Calculated properties

The band of the rock of CH3 bonded to Si (mixed with the antisymmetric Si-C stretch of CH3 bonded to Si; the 3rd highest in wavenumber of 3 such; 2 modes per cell) at the reacting site after the step SiMe3(NMe2) → SiMe3* + NMe2* on Ga2O3(010) (β phase, clean surface) (1.4 nm² cell) was studied in DFT-PBEsol (remark: such values missed their lab check in r2SCAN+rVV10; the product may have lower forms), where its mean harmonic wavenumber weighted by IR intensity equals 650 cm-1.
Within transition-state theory on HSE06-D3(BJ)//r2SCAN+rVV10, the etch step (*Ge)(*Si)(*SiH)SiF + HF(g) + H2O(g) → (*Ge)(*Si)SiF2 + *SiH2 + H2O(g) (HF breaking the Si-Si dimer bond, with H2O as the proton's relay; Ge in place of one of the site's Si neighbours) on Si(100)-(2×1) slab fully H-capped at the dimers, one H per dimer atom (1.18 nm² cell) (remark: r2SCAN+rVV10 missed its lab check on barriers) is found to have a log10 k_ads→TS (s⁻¹) at 250 °C, adsorbed state as reactant of 1.8 and a log10 k_ads→TS (s⁻¹) at 600 °C, adsorbed state as reactant of 5.9.
An O atom (neighbours In at 1.99 Å (which has 5 O), In at 2.07 Å (5 O), In at 2.11 Å (5 O)) in amorphous oxide of In and Zn in the atomic ratio 5:1 (defect-free, quenched sample 2, 1 eV broadening, energy scale calibrated to ZnO's measured peak) was studied in r2SCAN with a full core hole (remark: such values missed their lab check; a learned potential made the glass), where its location of the 5th of 5 maxima in the O K-edge absorption cross-section equals 544.9 eV.
Within DFT-PBEsol, HfO2:N,H in the polar Pca21 orthorhombic phase, 1.56% N and 1.56% H anion-site substitution (stress-free, Hf32O62NH cell, uniform polarization reversal with oxygen crossing the cation planes, through Pbcm) (remark: not checked against measurements) is found to have an energy barrier for polarization reversal of 160.0 meV per formula unit, an energy of the switched state relative to the initial state, with the dopant sites unchanged of 4.9 meV per formula unit and a Psp (half the switching charge along c) of 67.2 μC/cm2.
Within RPBE//rev-vdW-DF2, the reaction Pt(CH3)3(Cp)* → Pt(cyclo[CCHCHCHCH])(CH3)3* + H* on Si-terminated PtSi(011) (axes b < a < c) precovered with 3.8 CH3 per nm² (1.58 nm² cell) is found to have an apparent activation energy relative to the gas-phase reactant of 1.51 eV.
An O atom (bonded to C, and to Zn of the surface; O-C 1.17 Å, O-surface Zn 2.27 Å) of intact adsorbed Mo(CO)6 on hydroxylated wurtzite ZnO(0001), with 5.6 bridging OH per nm² (coverage 0.92 per nm²) was studied in r2SCAN+rVV10 (remark: the slab has an unscreened polarization field; a bond of the surface opens), where its height z (z = 0 at the top heavy atom of the adsorbate-free surface) equals 0.7 Å.
gaseous Ca(OH)2 (name: dihydroxocalcium) was studied in G0W0@ωB97X-D3(BJ)//ωB97X-D3(BJ), where its IE of occupied level 1, numbered from the top with degenerate levels merged equals 10.0 eV.
a free-standing (112) slab of tetragonal (P42/nmc) Hf0.5Zr0.5O2 with 8 cation layers (indexed on a 3.6 × 3.6 × 5.2 Å cell, Hf and Zr in alternate planes, with 3 × (O replaced by NH) on each face per 37 Å² cell) was studied in one-shot HSE06 on r2SCAN+rVV10 orbitals and geometries (remark: not checked against measurements; it may have no barrier to the lower form; only metastable), where its γ_surf (mean of both faces, relative to the crystal and free NH3 and H2O at 0 K) equals 2.64 J/m^2 and its E_rel w.r.t. bulk monoclinic P21/c, NH3(g) and H2O(g) at 0 K equals 882.0 meV per cation.
an N vacancy in the near-interface region of SiO2 on polar-face Al0.25Ga0.75N (3.9 Å into the Al0.25Ga0.75N from interface 1, the metal face, (0001), of Al0.25Ga0.75N against SiO2, at a site bonded to 2 Al + 2 Ga) was studied in HISS (remark: one site in one model; a metastable level in HSE06; includes a wider rearrangement of the stack; not converged with the cell's size; an unsure charge correction; the same calculation in HSE06 missed its lab check), where its (+3/+2) charge transition level above the VBM of Al0.25Ga0.75N equals 1.07 eV.
A substitutional Sn impurity at the Hf site paired with a substitutional Sn impurity at the Hf site in monoclinic HfO2 (in its lowest form at each charge) was studied in DFT-HSE06 (remark: its two charges lie on unlike sites or axes; not checked against measurements), where its (0/2−) CTL above the VBM equals 4.45 eV, its pressure dependence of the (0/-2) level above EV, d(ET − EV)/dP equals 50 meV/GPa and its pressure coefficient of EC − ε(0/-2) equals -50 meV/GPa.
Within RPBE on r2SCAN geometries, Os diffusion by exchange with a vacancy in TaC [Fm-3m] (on Ta's site, paired with a vacancy of Ta, rich limits set by the pure elements or spontaneous vacancies, ignoring other compounds) (remark: the same calculation in r2SCAN missed its lab check; diffusion in real samples may be far faster) is found to have a Q with thermal equilibrium vacancies (Ta-rich limit) of 6.69 eV and a Q with thermal equilibrium vacancies (C-rich limit) of 6.28 eV.
A Ga atom (bonded to 4 O; to 5 O without the defect; 2.96 Å from the defect) at an O vacancy with one H 3.6 Å away (charge -1; as H on metal; the missing O was bonded to 2 In and 1 Ga; the metals nearest to the vacant site are Zn at 1.5 Å, In at 1.9 Å, Zn at 2.1 Å, Zn at 2.6 Å and Ga at 3.0 Å) in amorphous InGaZnO4 (cooled at 270 K/ps) was studied in HSE06 on r2SCAN geometries (remark: such values missed their lab check; a learned potential made the glass; metals trap two of the electrons, and in HSE06 such forms are almost never as stable as charge +1; includes a lasting rearrangement of the glass), where its ⁷¹Ga quadrupole coupling constant (C_Q) equals 14.2 MHz.